[PBEsol] GeSb2SeTe3 (Imm2): volume = 30.1 Å³ per atom
[LDA] Sc3InAl2N6 (Cm), +1.5% biaxial strain in the (001) plane: hole mass (harmonic mean over directions) = 0.624 m_e
[revPBE] ordered InSb0.5P0.5 (P-4m2) (remark: doubtful): elastic constant C44 = 28.51 GPa, Poisson's ratio (Hill average) = 0.291, Vickers hardness (empirical estimate) = 3.100 GPa, longitudinal speed of sound in a polycrystal = 3.747 km/s, transverse speed of sound in a polycrystal = 2.034 km/s, elastic Debye temperature = 212.8 K
[LDA] ScCoTeSe (P3m1): volume = 18.0 Å³ per atom
[WC] LuIn3 (Pm-3m): density of states within about 0.2 eV of the Fermi level = 0.419 states/eV per atom
[r2SCAN] ordered Mg0.5Zn0.5TiO3 (C2/c): calculated smallest direct gap = 4.080 eV
[r2SCAN] BaAl2HfO6 (I-42m): energy of formation = -3.23 eV per atom
[rigid-ion Morse (force field)] ordered Ge0.5Si0.5O2 (Cmmm), uniaxial [001] strain of +2.4%: energy relative to the unstrained cell = 6.148 meV/atom, uniaxial stress, positive in tension = 9.055 GPa
[PET-MAD-S 1.6 (machine-learned potential)] Al2AsN (P4/mmm), uniaxial [100] strain of -1.5%: lowest optical phonon at the zone centre (negative if imaginary) = -349.6 cm⁻¹
[HSE06] AlB7N8 (P-6m2): calculated band gap = 4.59 eV
[PBE] SnZnO2 (P-6m2): energy of formation = -0.91 eV per atom
[PET-OMAD-S (machine-learned potential)] HfNbN2 (P-6m2): elastic constant C44 = 126.6 GPa, Poisson's ratio (Hill average) = 0.278, longitudinal speed of sound in a polycrystal = 6.267 km/s, transverse speed of sound in a polycrystal = 3.475 km/s, elastic Debye temperature = 520.1 K
[PBE] InGaAlP3 (P3m1), +2% (0001) biaxial strain: calculated band gap = 1.01 eV
[r2SCAN] Fe3OF5 (C2/m): largest spin moment on one atom = 4.050 μB
[PBEsol] In4SbBi3 (Amm2), -1.6% uniaxial strain along [010]: lattice constant a = 4.881 Å, lattice constant b = 9.662 Å, lattice constant c = 9.774 Å, density = 8.704 g/cm³, mean distance to the nearest neighbour = 3.068 Å, shortest distance from Sb to its first shell of neighbours = 3.027 Å
[PBEsol] TaW (Cmmm), -4.5% uniaxial strain along [010], other dimensions held (remark: without LO-TO splitting): top optical phonon = 216 cm⁻¹
[GFN1-xTB (tight binding)] ordered Si0.25Ge0.75 (P-4m2), +1.2% (001) biaxial strain: volume = 24.0 Å³ per atom
[PBE+U] MnNiV4O12 (C2): energy of formation = -2.22 eV per atom
[PBE+D3(BJ)] Mg2AsCl (P3m1): energy of formation = -1.14 eV per atom
[LDA] MgAg2In (Fm-3m): volume = 17.6 Å³ per atom
[RPBE] wurtzite copper monochloride: elastic constant C33 = 63.71 GPa, elastic constant C44 = 9.40 GPa, Poisson's ratio (Hill average) = 0.371, longitudinal speed of sound in a polycrystal = 3.686 km/s, transverse speed of sound in a polycrystal = 1.669 km/s, elastic Debye temperature = 201.6 K [experiment: CuCl (sphalerite, F-43m): Debye temperature 240 K (300 K); CuCl (zincblende, F-43m): Poisson's ratio 0.396 (Hill average from single-crystal stiffnesses, ultrasonic pulse), longitudinal speed of sound 3.512 km/s (Hill average from single-crystal stiffnesses, ultrasonic pulse), transverse speed of sound 1.456 km/s (Hill average from single-crystal stiffnesses, ultrasonic pulse)]
[PBE] ordered Sn0.5Ge0.5N (Ima2), -0.5% (001) biaxial strain (remark: doubtful: the differences between the cells may be largely numerical noise or rounding): mean electron mass = 0.26 electron masses
[PBE] YFe2B2 (I4/mmm): net moment = 0.26 μB per atom
[r2SCAN] In4B4As3Sb5 (Pmm2): volume = 23.8 Å³ per atom